First-principles data

Task: estimate the r2SCAN result for Ir$_4$Sc$_3$Si$_4$ (No. 71).
Answer: reflectivity (450 nm) 46 %, reflectivity (550 nm) 45 %, reflectivity (633 nm) 47 % and reflectivity (650 nm) 47 %

Q: What does r2SCAN give for Sn$_2$In$_8$Pd (No. 12)?
A: The ⟨q$_{Bader}$⟩(Pd) is -0.79 e, the ⟨q$_{Bader}$⟩(In) is 0.17 e and the ⟨q$_{Bader}$⟩(Sn) is -0.30 e.

Q: What does r2SCAN+rVV10 give for Tb(HSeO$_3$)(SeO$_3$)·2H$_2$O (No. 19)?
A: The density of states effective mass of holes is 7.3 m_0, the VB effective density of states at 300 K is 4.9e+20 cm⁻³ and the energy separation between the two highest valence bands is 0.00 eV.

Task: estimate the r2SCAN result for Ga$_4$AgNi$_5$ (No. 123).
Answer: Ga 4p electron count per atom (filled states) 2.4 and gallium 4p band centre (filled states only, Fermi level at zero) -4.71 eV

Q: What does r2SCAN give for Ni$_2$Mg$_3$Gd$_2$ (No. 65)?
A: The modulus of rigidity is 20.5 GPa, the Young modulus is 54.5 GPa, the Poisson's coefficient ν is 0.33, the ρ is 5.50 g/cm3, the modulus of hydrostatic compression is 53.0 GPa and the A^U is 4.6.

Task: estimate the r2SCAN result for Sn$_3$PdMg$_4$ (No. 123).
Answer: abs. cross section per particle volume (small sphere in water, 400–700 nm) 15 μm²/μm³ and abs. cross section per particle volume (small sphere in water, 700–1350 nm) 1.2 μm²/μm³

Task: estimate the r2SCAN+U result for FeIn2AlO6 (R3).
Answer: critical temperature for antiferromagnetic order 3.6 K, magnetic ordering temperature in the mean-field approximation 9.4 K, θ$_{CW}$ -29 K, bandwidth of the spin-wave dispersion 1.9 meV and highest magnon speed 1.1 km s⁻¹

Q: What does r2SCAN give for Sr5Pt2Ga5 (C2/m)?
A: The Drude plasma frequency is 3.19 eV, the v$_F$,rms is 3.47 ×10⁵ m/s, the ρ$_{0λ}$ product is 18.7 ×10⁻¹⁶ Ω m², the lowest Drude plasma frequency is 2.26 eV, the ω$_p$,max is 4.07 eV and the resistivity scaling figure of merit ρλ for the best axis is 12.6 ×10⁻¹⁶ Ω m².